Computed values

Compound  System  Theory  Remark  Result
CH₃CH₂OH* → CH₂CH₂OH* + H* on Mo(110) already carrying 4.5 × 10¹⁴ N(CH₃)₂/cm²  A = 1.12 nm²  rev-vdW-DF2  not checked against measurements; the layer rearranges into a higher form than its reference, and a lower one may exist  reaction energy (each species adsorbed separately) -0.15 eV
the reaction Cu(Me-amd)* + H* → Cu* + HMe-amd* on Al/Cu-terminated θ-CuAl2(101)  HMe-amd: N,N'-dimethylacetamidine, Me-amd: N,N'-dimethylacetamidinate  RPBE//rev-vdW-DF2  this method puts whole depositions too far uphill  reaction energy (each species adsorbed separately) 0.30 eV
surface reaction Mo(NH₃)(PF₃)₅(ads) → Mo(NH₃)(PF₃)₄(ads) + PF₃(ads) on Mo/N-terminated β-Mo₂N(001)  -  optB88-vdW//rev-vdW-DF2  this method puts whole depositions too far uphill  reaction energy (each species adsorbed separately) -1.74 eV
hydroxylated bixbyite Y₂O₃(111) with 3.1 bridging OH/nm²  reaction O-H* + WF6 → O-WF5* + HF (first ligand exchange), surface supercell of 1.94 nm²  HSE06-D3(BJ)//r²SCAN+rVV10  not checked against measurements; other bonds change too  reaction energy (from the separated reactants to the separated products) -2.46 eV; reaction energy (from the separated reactants to the adsorbed products, before desorption) -3.41 eV; desorption energy of the gaseous product 0.95 eV
reaction Ni(PF3)* → Ni* + PF3* on Ni-terminated δ-Ni2Si(100) (axes b < a < c) precovered with 15.3 Si per nm²  A = 1.05 nm²  r²SCAN+rVV10//rev-vdW-DF2  this method puts whole depositions too far uphill  reaction energy (each species adsorbed separately) 1.00 eV
formation of SiHI₂* and H* from SiH₂I₂* on the Ni/Si-terminated NiSi(111) slab with Ni preadsorbed at an areal density of 7.8 nm⁻²  A = 1.16 nm²  r²SCAN+rVV10//rev-vdW-DF2  not checked against measurements; the surface itself rearranges; an adsorbate has partly split; an adsorbed state may be short-lived; it may split as it lands  reaction energy (each species adsorbed separately) 0.21 eV
amorphous SiO₂ with 4.1 × 10¹⁴ OH groups/cm²  reaction O-H* + O-Mg(EtCp)* → (O)2Mg* + EtCpH (later ligand exchange; following O-H* + Mg(EtCp)2 → O-Mg(EtCp)* + EtCpH; the grafted Mg is bonded to one O and one OH of the surface), simulation cell of area 1.45 nm²  r²SCAN+rVV10  not checked against measurements; one patch of a glass that a learned potential made  reaction energy (to the separated products) 2.14 eV; reaction energy (to the separated products, at the best site found) 1.64 eV; reaction energy (to the adsorbed products, before desorption) 0.07 eV; desorption energy of the gaseous product 2.06 eV
reaction Co(Me-amd)2* → Co(CH3NC(CH3)NCH2)(Me-amd)* + H* on Co/Si-terminated CoSi2(110)  Me-amd: N,N'-dimethylacetamidinate  RPBE//rev-vdW-DF2  this method puts whole depositions too far uphill  reaction energy (each species adsorbed separately) -0.28 eV
reaction Ir(cod)(Cp)* + H* → Ir(cod)* + CpH* on Ir(211)  cod: 1,5-cyclooctadiene  r²SCAN+rVV10//rev-vdW-DF2  this method puts whole depositions too far uphill; an adsorbate's ring lies on the surface, and has nearly left its metal  reaction energy (each species adsorbed separately) -1.69 eV
the reaction CuI* → Cu* + I* on Al/Cu-terminated η2-CuAl(001) (axes b < c < a)  -  RPBE//rev-vdW-DF2  this method puts whole depositions too far uphill  reaction energy (each species adsorbed separately) 0.33 eV
otherwise clean 2×1 surface of fully strained Si₀.₅Ge₀.₅(001) on Si, in-plane strain −2.0%  reaction In(CH3)2* → InCH3* + CH3* (decomposition of an adsorbed fragment; the group's CH3 moves to a surface Si atom that is three or more bonds from its site, and its In atom bonds to a surface Si atom that is two bonds from its site) at the two atoms of one dimer (Si-In(CH3)2 and Si-CH3), surface supercell of 2.36 nm²  HSE06-D3(BJ)//r²SCAN+rVV10  not checked against measurements; a state with two lone dangling bonds may have a lower, spin-polarized form; one random arrangement of the alloy; the initial surface has a lower form  reaction energy -1.47 eV
clean tantalum-terminated θ-TaN(0001) surface  etch step XeF2(g) → F (on 3 Ta) + XeF (near the surface, with no covalent bond to it) (XeF2 breaking its Xe-F bond), cell area 0.89 nm²  r²SCAN+rVV10  not checked against measurements; its electronic state is in doubt; the surface is metastable, as it has a lower form  reaction energy (from the separated reactants to the product) -4.97 eV
surface reaction NH₃(ads) + F(ads) → NH₂(ads) + HF(ads) on Rh(111) bearing 11.9 preadsorbed F per nm²  A = 1.01 nm²  rev-vdW-DF2  not checked against measurements; an adsorbed state may be short-lived; the layer rearranges into a higher form than its reference, and a lower one may exist  reaction energy (each species adsorbed separately) -0.13 eV
bare rutile TiO2(110)  reaction H2 → H* + H* (dissociative adsorption), 1.15 nm² cell  RPBE//r²SCAN+rVV10  not checked against measurements; a product with both H on O may be much lower; sensitive to the slab's thickness  reaction energy (from the separated reactants to the product) 0.74 eV
the reaction CH3C(CH3)NCHCH2* → CH3C(CH3)NCHCH* + H* on Al-terminated Ni2Al3(10-11)  -  rev-vdW-DF2  not checked against measurements  reaction energy (each species adsorbed separately) 0.31 eV
the reaction Ti(CH3CH(CH3)O)2* → Ti(CH3CH(CH3)O)(CH3C(CH3)O)* + H* on Si/Ti-terminated C54-TiSi2(131) (axes a < b < c)  -  r²SCAN+rVV10//rev-vdW-DF2  this method puts whole depositions too far uphill  reaction energy (each species adsorbed separately) 0.45 eV
Si₂H₆* → SiH₃SiH₂* + H* on Br-precovered, Si-terminated TaSi₂(101̄2) (7.9 Br/nm²)  A = 1.53 nm²  rev-vdW-DF2  not checked against measurements; the surface itself rearranges; it may split as it lands; an adsorbed state may be short-lived; the layer has a lower arrangement that the search missed; may include a further rebuilding of the surface  reaction energy (each species adsorbed separately) 0.55 eV
reaction Sc(Me-amd)Cp2* + H* → ScCp2* + HMe-amd* on Sc/Si-terminated ScSi(010) (axes c < a < b)  HMe-amd: N,N'-dimethylacetamidine, Me-amd: N,N'-dimethylacetamidinate  RPBE//rev-vdW-DF2  this method puts whole depositions too far uphill; an adsorbate's ring lies on the surface, and has nearly left its metal  reaction energy (each species adsorbed separately) 0.51 eV
Langmuir–Hinshelwood reaction of H₂O* with O* giving 2 OH* on Si/Ti-terminated Ti₅Si₃(0001)  -  optB88-vdW//rev-vdW-DF2  not checked against measurements; the program warned about an electronic state; an adsorbed atom has sunk below the surface  reaction energy (each species adsorbed separately) -0.30 eV
reaction Al(CH₃O)Cl* → AlCl* + CH₃O* on Al-terminated D0₂₃-ZrAl₃(110)  -  optB88-vdW//rev-vdW-DF2  this method puts whole depositions too far uphill  reaction energy (each species adsorbed separately) 0.39 eV
H-terminated Ge(100)-(2×1) (one H per dimer atom)  etch step (*Ge)2GeH2 + H(g) → (*Ge)GeH3 + *Ge• (H• breaking the Ge-Ge back bond; once the site has reacted with 1 H2), in-plane cell area of 1.28 nm²  r²SCAN+rVV10  not checked against measurements  reaction energy (from the separated reactants to the product) -1.08 eV
Si(110) surface with each topmost Si atom bonded to one H atom  etch step (*Si)(*SiH)2Si• + HF(g) → (*Si)(*SiH)2SiF + H(g) (the dangling bond taking F from HF), in-plane cell area of 1.25 nm²  HSE06-D3(BJ)//r²SCAN+rVV10  not checked against measurements  reaction energy (from the separated reactants to the separated products) 0.26 eV
ZnSnO₃ (amorphous)  reaction Zn-O + NH3 → Zn-NH2 + H-O of one molecule with one Zn-O bond, lowest value found among bonds of this type  PBE0-D3(BJ) on r²SCAN+rVV10 geometries  the same calculation in r2SCAN+rVV10 missed its lab check on reaction energies; a learned potential made the glass; the search is unsure in glasses with a metal; the attacked bond doesn't fully break; includes a lasting rearrangement of the glass  reaction energy (from the free gas and the empty glass, negative if favourable) 0.30 eV
MgSiO₃ (amorphous)  reaction Si-O + HCl → Si-Cl + H-O of one molecule with one Si-O bond, at a representative 1.73 Å Si–O bond, with the attacked Si coordinated by 4 O, and the leaving O by 2 Si and 1 Mg at 120° and 132° to that bond  rev-vdW-DF2 on r²SCAN+rVV10 geometries  the same calculation in r2SCAN+rVV10 missed its lab check on reaction energies; a learned potential made the glass; other bonds change too; the search is unsure in glasses with a metal; the molecule falls apart with no barrier  reaction energy (from the free gas and the empty glass, negative if favourable) 1.08 eV
CH₄* → CH₃* + H* on the Mo/Si-terminated (110) surface of tetragonal MoSi₂  -  optB88-vdW//rev-vdW-DF2  not checked against measurements  reaction energy (each species adsorbed separately) 0.44 eV
reaction Co(tmeda)(CH3)Cl* + H* → Co(tmeda)Cl* + CH4* on Al/Co-terminated CoAl(110)  tmeda: tetramethylethylenediamine  RPBE//rev-vdW-DF2  this method puts whole depositions too far uphill  reaction energy (each species adsorbed separately) -1.11 eV
otherwise clean InAs(110) surface  reaction Ga(C2H5)2* → GaC2H5* + H* + C2H4(g) (β-hydride elimination; the group's β H atom goes to a surface In atom that is bonded to its site) at two bonded surface atoms (In-H and As-Ga(C2H5)2), surface supercell of 1.57 nm²  ωB97M-V//r²SCAN+rVV10  not checked against measurements  reaction energy (to the separated products) 1.59 eV; reaction energy (to the adsorbed products, before desorption) 0.99 eV; desorption energy of the gaseous product 0.59 eV
clean (112̄0)-oriented GaN surface  reaction Si2H6(g) → SiH3* + SiH3* (dissociative adsorption; SiH3 goes to the N atom and SiH3 to the Ga atom) at two bonded surface atoms (bare Ga and bare N), simulation cell of area 1.14 nm²  r²SCAN+rVV10  not checked against measurements  reaction energy (from the separated reactants to the product) -2.35 eV
otherwise clean InP(110) surface  reaction CH3* → CH2* + H* (decomposition of an adsorbed fragment; the group's H moves to a surface P atom that is three or more bonds from its site, and its C atom bonds to a surface In atom that is two bonds from its site) at two bonded surface atoms (In-CH3 and P-H), surface supercell of 1.47 nm²  HSE06-D3(BJ)//r²SCAN+rVV10  not checked against measurements  reaction energy 2.06 eV; reaction energy (to the product, at the best site found) 1.21 eV
InGaZnO₄ (amorphous)  reaction Ga-O + NH3 → Ga-NH2 + H-O of one molecule with one Ga-O bond, for cleavage of one 1.85 Å bond chosen for its low final-state energy, with attack on Ga bound to 5 O and the leaving O bridging 1 Ga and 2 In at 97° and 150° to the cleaved bond  r²SCAN+rVV10  this method missed its lab check on reaction energies; a learned potential made the glass; other bonds change too; the search is unsure in glasses with a metal; the attacked bond doesn't fully break; includes a lasting rearrangement of the glass  reaction energy (from the free gas and the empty glass, negative if favourable) -0.22 eV
pristine (110) facet of rutile-phase GeO₂  etch step *OH + *OH → *O + H2O(g) (H2O forming from OH and a neighbouring OH; once the site has reacted with 2 HF), in-plane cell area of 1.07 nm²  HSE06-D3(BJ)//r²SCAN+rVV10  not checked against measurements; other bonds change too; sensitive to the slab's thickness; the initial surface may have a lower form  reaction energy (to the separated products, at the best site found) 1.98 eV
reaction AlH2(Me-amd)* → AlH(Me-amd)* + H* on Co(0001)  Me-amd: N,N'-dimethylacetamidinate  optB88-vdW//rev-vdW-DF2  this method puts whole depositions too far uphill  reaction energy (each species adsorbed separately) -0.70 eV